Simulation summary

Formula; Symmetry; Functional; λ at the reflectance dip [nm]; dip reflectance [%]
Y2CrGaC; P4/mmm, No. 123; r²SCAN; 420; 45
TbAl2; Fd-3m; r²SCAN; 390; 51